When the InBP2 (11-20) surface (R3m, no. 160) (5.4-Å-thick slab) is calculated with PBEsol, the electron affinity χ is 4.10 eV.